Computed values

monoclinic Sr₂Mg₂ZnHg₃Si₄ [Cm], Cm order with 50% unlike pairs
functional: PET-OMAD-S (machine-learned potential)
energy relative to the Cm order with 39% unlike pairs: -0.028 meV/atom

Ga4Se3S [Cm], Cm order with 44% unlike pairs
functional: TM
remark: doubtful: it includes the strain energy of another functional's geometry
energy relative to the Cm order with 39% unlike pairs: -1.418 meV/atom